Simulation summary

orthorhombic WSe3 (Pbcm); HSE12; volume 46.4 Å^3/atom